With PBEsol ΔSCF on r²SCAN+rVV10 geometries, we obtain for a surface Cu atom (bonded to 9 Cu, and to F of the adsorbate; level with the adsorbate-free surface's top heavy atom; one of 7 alike) beside reacted BrF3 (split into Br (on Cu) and 3 × F (on Cu)) on clean Cu(111) surface (coverage = 1.14/nm2) (remark: its lab check passed, but had no case like this; other products may be lower) a binding energy of the Cu 2p3/2 photoemission line (zero at the Fermi level, calibrated using one measured line) of 932.38 eV and a XPS chemical shift of Cu 2p3/2 from the substrate component of -0.43 eV.